DFT results

crystal  system  method  vibrational wavenumber of P in the frozen host (lower of two modes normal to the path) [1/cm]  upper transverse-mode frequency of phosphorus in the rigid-lattice approximation [1/cm]
TS for inward diffusion of P at Nb(110)  P coverage 1.6 nm⁻², path between the lowest-energy surface site and the lowest-energy site at 2.15–4.3 Å depth  rev-vdW-DF2  398  517